First-principles data

| formula | space group | functional | G [GPa] | modulus of elasticity [GPa] | experimental value |
|---|---|---|---|---|---|
| Na2Li2ZnTeO6 | C2/m | DFT-r2SCAN | 58 | 141 | - |
| corundum-type divanadium trioxide | - | DFT-r2SCAN | 92 | 239 | shear modulus 81.2 GPa (α-Al2O3 type (trigonal), single crystal, 298 K, Hill average, ultrasonic pulse) |
| Tc2MoB | Cmcm | DFT-r2SCAN | 167 | 428 | - |
| In2HfSe3 | C2/m | r²SCAN+rVV10 | 20 | 51 | - |
| Mo3V2Te10 | C2/m | r²SCAN+D4 | 19 | 47 | - |
| Sc3Mg2S5 | I4/mmm | r²SCAN+rVV10 | 58 | 145 | - |
| LaNi2Si2 | I4/mmm | DFT-r2SCAN | 64 | 163 | - |
| Nb3CsO6 | P-62m | r²SCAN+rVV10 | 40 | 103 | - |
| LaSi2 (lanthanum disilicide) | P6/mmm | DFT-r2SCAN | 23 | 64 | - |
| CoGe (cobalt monogermanide) | P-62m | DFT-r2SCAN | 100 | 252 | - |
| ordered Hf0.5Ti0.5Tl | I4/mmm | DFT-r2SCAN | 43.8 | 114 | - |
| Bi2Se3 (dibismuth triselenide) | P2_1/m | r²SCAN+rVV10 | 16 | 41 | Bi2Se3 (R-3m): Young's modulus 110.2 GPa (Se-deficient, Bi-rich, c-axis-oriented film on InP(111), nanoindentation) |
| CsSc4FeIrTe2 | P4/mmm | DFT-PBEsol | 28 | 69 | - |
| ReCuN2 | P6_3/mmc | DFT-r2SCAN | 116 | 306 | - |
| MoO3-II | P21/m | r²SCAN+rVV10 | 49 | 116 | - |
| GdAl31O48 | P1 | DFT-r2SCAN | 151 | 376 | - |
| SrGeO3 | P-1 | DFT-r2SCAN | 27 | 71 | - |
| NiZr | Pnma | DFT-r2SCAN | 33 | 92 | - |
| TaNaS2 | P-6m2 | DFT-r2SCAN | 51 | 129 | - |
| IrBa5O8 | P-1 | DFT-r2SCAN | 30 | 79 | - |
| Co5Fe | Cmmm | DFT-r2SCAN | 109 | 277 | - |
| Be7Ni16Dy6 | Fm-3m | DFT-r2SCAN | 59 | 151 | - |
| SrYNiGa3 | I-4m2 | DFT-r2SCAN | 32 | 78 | - |
| O3-ScNaO2 | R-3m | DFT-r2SCAN | 80 | 194 | - |
| MgGaS2Cl | R3m | r²SCAN+rVV10 | 20 | 52 | - |
| cubic titanium trialuminide | - | DFT-PBEsol | 75 | 184 | TiAl3 (I4/mmm): Young's modulus 217 GPa; TiAl3 (tI8, I4/mmm): shear modulus 93 GPa (polycrystal, average of single-crystal constants) |
| Hf6K3N8 | P-31m | DFT-r2SCAN | 78 | 194 | - |
| KW5ReAsTe7 | P1 | DFT-r2SCAN | 21 | 55 | - |
| MoVTlO6 | P-1 | DFT-PBEsol | 21 | 53 | - |
| high-temperature barium metagermanate | - | DFT-r2SCAN | 26 | 68 | - |
| ZnCo3Ge4 | R-3m | DFT-r2SCAN | 48 | 129 | - |
| BaSc3Os2Ge | P4/nmm | DFT-r2SCAN | 35 | 88 | - |